- In$_{2}$Sc$_{2}$YN$_{5}$ [R3m], V$_{N}^{0}$ center (site 5 of 5), 30-atom cell, from the pure elements: MACE-MPA-0 (machine-learned potential) defect formation energy 2.1 eV
- PtSeS [P3m1], S$_{Se}^{0}$ center (site 2 of 3), 36-atom cell, from the pure elements: MACE-MPA-0 (machine-learned potential) (remark: doubtful: it includes the strain energy of another functional's geometry) defect formation energy -0.1 eV
- Ge2Si3 [Imm2], neutral Si vacancy (site 3 of 6), 30-atom cell, Ge-rich: DFT-PBEsol (remark: doubtful: it includes the strain energy of another functional's geometry) defect formation energy 3.2 eV
- TaAsO5 [P4/nmm], neutral O vacancy (next to 2 Ta), 28-atom cell, from the pure elements: MACE-MPA-0 (machine-learned potential) defect formation energy 4.5 eV
- SnSiGe$_{2}$ [P3m1], V$_{Sn}^{0}$ center, 36-atom cell, from the pure elements: PET-OMAD-S (machine-learned potential) defect formation energy 2.4 eV
- Cd$_{4}$Se$_{3}$S [P$\bar{4}$3m], S$_{Se}^{0}$ center, 32-atom cell, from the pure elements: PBEsol+D3 (remark: doubtful: it includes the strain energy of another functional's geometry) defect formation energy -0.3 eV
- Si$_{4}$Ge$_{3}$Sn [Pmm2], V$_{Si}^{0}$ center (site 1 of 4), 32-atom cell, from the pure elements: LAK (remark: doubtful: it includes the strain energy of another functional's geometry) defect formation energy 3.6 eV
- AlInSb$_{2}$ [P3m1], Al$_{Sb}^{0}$ center (site 6 of 6), 36-atom cell, from the pure elements: DFT-PBE (remark: doubtful: it includes the strain energy of another functional's geometry) defect formation energy 1.9 eV
- Mo$_{2}$Se$_{3}$Te [P3m1], V$_{Mo}^{0}$ center (next to 3 Se and 3 Te), 24-atom cell, from the pure elements: r2SCAN+D3(BJ) defect formation energy 4.0 eV
- TaScB$_{4}$ [Pmmm], H$_{i}^{0}$ center, 24-atom cell, from the pure elements: PW91 (remark: doubtful: it includes the strain energy of another functional's geometry) defect formation energy 1.5 eV
- FeSb3 [Im-3], neutral Fe-on-Sb antisite, 32-atom cell, Fe-rich: DFT-r2SCAN (remark: doubtful: it includes the strain energy of another functional's geometry) defect formation energy 2.6 eV
- CuAu-I AlInAs$_{2}$, As$_{Al}^{0}$ center, under +2% of biaxial strain in the (001) plane, 32-atom cell, from the pure elements: DFT (LDA) defect formation energy 2.1 eV